{"compound": "C₇H₉ClO₃", "space_group": "P2₁", "method": "r2SCAN+rVV10", "mean electron effective mass [electron masses]": 12.00}